{"formula": "Ba₄GeTeI₂", "sg": "P2/m", "case": "neutral Ba vacancy defect (Vac(Ba)) (next to 2 Ge, 3 I and 1 Te), 32-atom cell", "xc": "r2SCAN meta-GGA", "average outward relaxation of the first-neighbor shell around the defect [Å]": 0.125, "max. displacement of host atoms [Å]": 0.231}
{"formula": "AuI (aurous iodide)", "sg": "C2/m", "case": "neutral I vacancy defect (Vac(I)), 32-atom cell", "xc": "rVV10", "average outward relaxation of the first-neighbor shell around the defect [Å]": -0.104, "max. displacement of host atoms [Å]": 0.862}
{"formula": "V₁₂Al₃Sn", "sg": "Pmmm", "case": "neutral Al vacancy defect (Va(Al)) (site 1 of 2), 32-atom cell", "xc": "r2SCAN meta-GGA", "average outward relaxation of the first-neighbor shell around the defect [Å]": -0.050, "max. displacement of host atoms [Å]": 0.118}
{"formula": "CaCuAs", "sg": "P31m", "case": "neutral Cu-on-As antisite defect (Cu(As)) (next to 3 Ca and 6 Cu), 27-atom cell", "xc": "r2SCAN meta-GGA", "average outward relaxation of the first-neighbor shell around the defect [Å]": -0.088, "max. displacement of host atoms [Å]": 0.129}
{"formula": "Sc₂Ni₂BiSb", "sg": "R3m", "case": "neutral Ni-on-Sc antisite defect (Ni(Sc)) (10-fold site), 24-atom cell", "xc": "r2SCAN meta-GGA", "average outward relaxation of the first-neighbor shell around the defect [Å]": -0.015, "max. displacement of host atoms [Å]": 0.113}
{"formula": "SrMg₅Bi₄", "sg": "P3̄m1", "case": "neutral Mg-on-Sr antisite defect (Mg(Sr)), 40-atom cell", "xc": "r2SCAN meta-GGA", "average outward relaxation of the first-neighbor shell around the defect [Å]": -0.127, "max. displacement of host atoms [Å]": 0.128}
{"formula": "Zr₂TiSe₆", "sg": "P3̄m1", "case": "neutral Se vacancy defect (Vac(Se)) (site 3 of 3), 36-atom cell", "xc": "r2SCAN+D3(BJ)", "average outward relaxation of the first-neighbor shell around the defect [Å]": 0.030, "max. displacement of host atoms [Å]": 0.034}
{"formula": "TiNbGe", "sg": "P6̄2m", "case": "neutral Nb vacancy defect (Vac(Nb)), 27-atom cell", "xc": "r2SCAN meta-GGA", "average outward relaxation of the first-neighbor shell around the defect [Å]": -0.040, "max. displacement of host atoms [Å]": 0.106}
{"formula": "K2AuAgO4", "sg": "Amm2", "case": "neutral Au vacancy, 32-atom cell", "xc": "HSE06 hybrid DFT", "average outward relaxation of the first-neighbor shell around the defect [Å]": 0.102, "max. displacement of host atoms [Å]": 0.231}
{"formula": "Cu₃FeSe₄", "sg": "P4̄3m", "case": "neutral Se vacancy defect (Vac(Se)), 32-atom cell", "xc": "r2SCAN meta-GGA", "average outward relaxation of the first-neighbor shell around the defect [Å]": 0.445, "max. displacement of host atoms [Å]": 0.482}
{"formula": "CaCuPtO₄", "sg": "Imma", "case": "neutral Pt vacancy defect (Vac(Pt)), 28-atom cell", "xc": "r2SCAN meta-GGA", "average outward relaxation of the first-neighbor shell around the defect [Å]": 0.421, "max. displacement of host atoms [Å]": 0.921}
{"formula": "Cr₅MnSi₂", "sg": "P4̄m2", "case": "neutral Cr vacancy defect (Vac(Cr)) (site 1 of 2), 32-atom cell", "xc": "r2SCAN meta-GGA", "remark": "doubtful", "average outward relaxation of the first-neighbor shell around the defect [Å]": -0.021, "max. displacement of host atoms [Å]": 0.142}
{"formula": "Mn₃Co₄Ni₅", "sg": "Amm2", "case": "neutral Mn vacancy defect (Vac(Mn)) (next to 6 Co and 6 Ni), 24-atom cell", "xc": "DFT (PBEsol)", "average outward relaxation of the first-neighbor shell around the defect [Å]": -0.038, "max. displacement of host atoms [Å]": 0.076}
{"formula": "InGaAl4P6", "sg": "P3m1", "case": "neutral Al vacancy (site 4 of 4), 48-atom cell", "xc": "r2SCAN meta-GGA", "average outward relaxation of the first-neighbor shell around the defect [Å]": 0.024, "max. displacement of host atoms [Å]": 0.065}
{"formula": "Ir₃Rh", "sg": "P4/mmm", "case": "neutral Ir vacancy defect (Vac(Ir)) (next to 12 Ir), 32-atom cell", "xc": "r2SCAN meta-GGA", "average outward relaxation of the first-neighbor shell around the defect [Å]": -0.036, "max. displacement of host atoms [Å]": 0.050}
{"formula": "Sr₄YTe₅", "sg": "I4/m", "case": "neutral Y-on-Te antisite defect (Y(Te)) (next to 4 Sr and 2 Y), 30-atom cell", "xc": "r2SCAN meta-GGA", "average outward relaxation of the first-neighbor shell around the defect [Å]": 0.222, "max. displacement of host atoms [Å]": 0.224}
{"formula": "KAgF4", "sg": "I4/mcm", "case": "neutral K vacancy, 24-atom cell", "xc": "DFT (PBEsol)", "average outward relaxation of the first-neighbor shell around the defect [Å]": 0.194, "max. displacement of host atoms [Å]": 0.521}
{"formula": "VCrPd₁₄", "sg": "P4/mmm", "case": "neutral Pd vacancy defect (Va(Pd)) (site 4 of 5), 32-atom cell", "xc": "DFT (PBEsol)", "average outward relaxation of the first-neighbor shell around the defect [Å]": -0.064, "max. displacement of host atoms [Å]": 0.093}
{"formula": "FeCo₁₄Ge", "sg": "P4/mmm", "case": "neutral Ge-on-Co antisite defect (Ge(Co)) (site 3 of 5), 32-atom cell", "xc": "r2SCAN meta-GGA", "average outward relaxation of the first-neighbor shell around the defect [Å]": 0.037, "max. displacement of host atoms [Å]": 0.042}
{"formula": "SrBeAsH", "sg": "P4/nmm", "case": "neutral H vacancy, 32-atom cell", "xc": "r2SCAN meta-GGA", "average outward relaxation of the first-neighbor shell around the defect [Å]": 0.140, "max. displacement of host atoms [Å]": 0.157}
{"formula": "Ca₂Pt₂GaSn₃", "sg": "Cm", "case": "neutral Ga vacancy defect (Vac(Ga)), 32-atom cell", "xc": "r2SCAN meta-GGA", "average outward relaxation of the first-neighbor shell around the defect [Å]": 0.181, "max. displacement of host atoms [Å]": 0.205}
{"formula": "Nb4VC2N3", "sg": "P3m1", "case": "neutral N vacancy (site 3 of 3), 40-atom cell", "xc": "r2SCAN meta-GGA", "average outward relaxation of the first-neighbor shell around the defect [Å]": 0.050, "max. displacement of host atoms [Å]": 0.103}
{"formula": "Mg₂MnAu₉", "sg": "P4/mmm", "case": "neutral Au-on-Mg antisite defect (Au(Mg)), 24-atom cell", "xc": "DFT (PBEsol)", "average outward relaxation of the first-neighbor shell around the defect [Å]": 0.013, "max. displacement of host atoms [Å]": 0.029}
{"formula": "HfSnS₂Te₂", "sg": "Imma", "case": "neutral Sn-on-Te antisite defect (Sn(Te)), 24-atom cell", "xc": "DFT (PBEsol)", "average outward relaxation of the first-neighbor shell around the defect [Å]": -0.028, "max. displacement of host atoms [Å]": 0.491}